| Crystal | Space group | Case | Theory | Remark | Result |
|---|---|---|---|---|---|
| monoclinic Ag$_{2}$AuSb$_{4}$ | C2/m, no. 12 | - | HISS | - | theoretical band gap 0.00 eV |
| Zn2HfSiO6 | R3 | - | PBEsol | - | formation energy -2.41 eV/atom |
| orthorhombic Ag$_{2}$BiSbS$_{2}$Cl$_{4}$ | Amm2, no. 38 | - | PBEsol+D3(BJ) | - | volume 21.9 Å³/atom |
| orthorhombic RaSr$_{2}$PdO$_{5}$ | Immm, no. 71 | - | HSE06 | doubtful | theoretical smallest direct gap 1.336 eV |
| C14 Laves phase TiCr$_{2}$ | - | -2% (0001) biaxial strain | r2SCAN | - | strain normal to the (0001) plane 2.173 % |
| trigonal MgPb$_{3}$Sn$_{2}$Te$_{6}$ | P3m1, no. 156 | - | HSE06 | - | volume 32.3 Å³/atom |
| rhombohedral SnSi$_{5}$ | R32, no. 155 | - | r2SCAN | - | volume 22.1 Å³/atom |
| trigonal W$_{4}$IrRhAl$_{6}$ | P$\bar{3}$m1, no. 164 | - | PET-OMAD-S (machine-learned potential) | - | formation energy -0.32 eV/atom |
| rhombohedral CdHgS$_{2}$ | R3m, no. 160 | - | HSE06 | - | volume 25.7 Å³/atom |
| tetragonal Sr$_{2}$HfO$_{4}$ | I4/mmm, no. 139 | at 15 GPa | HSE06 | - | elastic constant C33 358.5 GPa; elastic constant C44 66.37 GPa; Poisson's ratio (Hill average) 0.298; longitudinal speed of sound in a polycrystal 6.704 km/s; transverse speed of sound in a polycrystal 3.599 km/s; elastic Debye temperature 498.6 K |
| rhombohedral Al$_{2}$B$_{3}$P$_{4}$As | R3m, no. 160 | - | SevenNet-l3i5 (machine-learned potential) | - | volume 15.1 Å³/atom |
| orthorhombic Ge$_{3}$Si$_{3}$C$_{2}$ | Pmm2, no. 25 | -3.6% [001] uniaxial strain, lateral dimensions fixed | r2SCAN | - | mean distance to the nearest neighbour 2.111 Å; shortest distance from Si to its first shell of neighbours 2.000 Å; longest distance from Si to its first shell of neighbours 2.289 Å |
| orthorhombic YScNb$_{2}$Si$_{2}$ | Ima2, no. 46 | - | PBEsol | - | volume 19.1 Å³/atom |
| triclinic C$_{16}$H$_{12}$N$_{2}$O$_{8}$PtS$_{4}$ | P$\bar{1}$, no. 2 | at 4 GPa | TM | - | theoretical smallest direct gap 1.221 eV |
| tetragonal CaFeIrGe$_{2}$ | I$\bar{4}$m2, no. 119 | - | SevenNet-l3i5 (machine-learned potential) | - | elastic constant C44 40.20 GPa; Poisson's ratio (Hill average) 0.318; longitudinal speed of sound in a polycrystal 4.122 km/s; transverse speed of sound in a polycrystal 2.128 km/s; elastic Debye temperature 272.5 K |
| monoclinic Ag$_{8}$Al$_{2}$P | C2/m, no. 12 | - | LDA | - | density of states within about 0.4 eV of the Fermi level 0.315 states/eV per atom |